DFT results

Zn3Al5 (P2/m), Mg substitutional on Zn (next to 9 Al and 3 Zn), dopant: Mg, 16.7% / WC / N(E) within ~0.4 eV of E_F 0.347 states/eV per atom
RuCoGeSi (P21), (0 0 1) slab, 9.4-Å-thick slab / LDA / total magnetic moment per atom 0.01 μB/atom